At the hybrid DFT (HSE06) level, Sb on In's site in zinc-blende InP (F-43m) (net spin 0 μB at charge +2 and 1 μB at charge +1) (remark: such values missed their lab check) shows a relaxation energy (charge +2, from the geometry of charge +1) of 0.27 eV, a Huang Rhys factor (charge +2, from the geometry of charge +1) of 10, an effective phonon energy (charge +2, along the +2/+1 configuration coordinate) of 25 meV, a relaxation energy (charge +1, from the geometry of charge +2) of 0.27 eV, a Huang Rhys factor (charge +1, from the geometry of charge +2) of 11 and an effective phonon energy (charge +1, along the +2/+1 configuration coordinate) of 24 meV.